[LAK with a full core hole on r2SCAN geometries] InGaZnO4 in the amorphous phase, O atom (neighbours Ga at 1.85 Å (which has 4 O), Ga at 1.86 Å (4 O), Zn at 2.00 Å (4 O); 2.83 Å from the defect) at an O vacancy (charge +2; the missing O was bonded to 1 In and 2 Ga; nearest metals In at 2.1 Å, Ga at 2.6 Å, Ga at 2.7 Å, Ga at 2.8 Å and Zn at 3.0 Å), spectral broadening 1 eV, measured ZnO peak used as the energy calibration standard (remark: such values missed their lab check; a learned potential made the glass; includes a lasting rearrangement of the glass): E_onset (O K-edge, σ = 0.25 Mb) = 532.43 eV, centroid energy of the O K-edge absorption spectrum between 528 and 548 eV = 538.53 eV, energy position of peak 1 of 3 in the O K-edge X-ray absorption near-edge structure = 534.5 eV, absorption peak position E_peak at the O K edge (peak 2 of 3) = 540.5 eV, energy of the 3rd of 3 absorption maxima at the oxygen K edge = 545.2 eV